First-principles data

| compound | space group | functional | volume per atom [Å³/atom] |
|---|---|---|---|
| Sn2Li2BrCl5 | P1 | DFT-HSE06 | 27 |
| BaGaAlSe4 | P4/nbm | DFT-PBEsol | 28 |